formula & space group & functional & result \\
\hline
Ba$_{7}$I$_{2}$Br$_{12}$ & No. 174 & r2SCAN+rVV10 & average QTAIM atomic volume of Ba 27.5 Å3; average QTAIM atomic volume of I 55.9 Å3; average QTAIM atomic volume of Br 36.3 Å3 \\
C$_{15}$H$_{17}$NO$_{4}$ & No. 4 & r2SCAN+rVV10 & average QTAIM atomic volume of C 8.7 Å3; average QTAIM atomic volume of H 6.3 Å3; average QTAIM atomic volume of O 16.4 Å3; average QTAIM atomic volume of N 10.3 Å3 \\